Calculated properties

Q: What does LAK give for monoclinic C₂H₄N₂O₂ (P2₁/c, no. 14) (under an applied pressure of 6 GPa)?
A: The mh* (harmonic average over directions) is 2.408 m_0.

Q: What does rev-vdW-DF2 give for triclinic Sr₁₀N₄SeS₃ (P1, no. 1) (-1% biaxial strain parallel to (010))?
A: The mh* (harmonic average over directions) is 1.853 m_0.